Calculations on YMgF$_5$ (C2/c) with PBEsol yield a formation enthalpy of -3.9 eV/atom.
Calculations on Cs$_2$NdTbTe$_4$ (P2/c) with r2SCAN yield a volume per atom of 41 Å^3/atom.
Calculations on the (001) surface of KNaAl2Te2S2 (P-1) with r²SCAN+rVV10 yield a χ (semilocal DFT) of 2.54 eV and a semilocal ionisation potential IP = E$_{vac}$ − E$_V$ of 5.32 eV.
Calculations on Sr4CuFe3O12 (Im-3m) with r2SCAN yield a volume per atom of 11 Å^3/atom.
With r2SCAN, we obtain for CuPt$_3$O$_4$ (Cmmm) (remark: the magnetic order is undecided) a magnetic moment of 0.1 μ_B/atom.
With r2SCAN, we obtain for Sc$_4$Ta$_2$C$_5$ (P2/m) a D$_{calc}$ of 6.94 g/cm³, an energy relative to competing phases of 33 meV atom⁻¹, a crystal binding energy relative to isolated atoms of 7.13 eV/atom and a N(E$_F$) of 0.27 per eV per atom.
Calculations on Sr$_7$Ag$_{24}$BeF$_{48}$ (P1) with r2SCAN (remark: the magnetic order is undecided) yield a magnetic moment of 0.1 μ_B/atom.
Calculations on LaCo3Ni2 (P6/mmm) with r2SCAN yield a D$_{calc}$ of 8.39 g/cm³, an energy relative to competing phases of 101 meV atom⁻¹, a crystal binding energy relative to isolated atoms of 4.59 eV/atom and a N(E$_F$) of 1.01 per eV per atom.
Calculations on Co$_3$WN$_4$(210) (Pmn2$_1$) with r2SCAN yield a surface energy γ of 1.4 J/m^2.
Calculations on ordered In$_{0.5}$Al$_{0.5}$P (P-4m2) with derived from a search for surface states (r²SCAN) (remark: may differ on a face or cut of like energy) yield a surface-to-bulk band gap ratio (semilocal DFT) of 65 %.
Calculations on double perovskite Ba$_2$CaTeO$_6$ with r2SCAN yield an energy relative to competing phases of -93 meV atom⁻¹.
Calculations on Ba$_6$Mg$_2$MnHfMo$_2$O$_{18}$ (Immm) with r²SCAN+U yield a largest atomic magnetic moment of 2.63 Bohr magnetons, a saturation magnetic polarisation J$_s$ of 0.00 T and a min(E$_{non}$-FM) − E$_{FM}$ of -3 meV per magnetic atom.